Computed values

We ran PBEsol on rescaled r2SCAN geometries on an isolated 1.76 nm thick (111) slab of Rh in No. 225 (8 atomic layers, with 8 O atoms/nm² adsorbed in an ordered layer on the top face) (remark: functionals differ widely on its moments) and found that its Fermi-level DOS normalized per conductor atom is 1.38 states/(eV atom).